DFT results

InGaZnO4 in the amorphous phase, O atom (bonded to 1 Ga and 2 Zn at 1.80 to 1.98 Å), quenched sample no. 8, free of defects by HSE06 on r2SCAN geometries (remark: such values missed their lab check; a learned potential made the glass) → C_Q(¹⁷O) 4.74 MHz